Computed values

1. monoclinic Na2CuF4 (P21/c, No. 14): r2SCAN theoretical bandgap energy 1.6 eV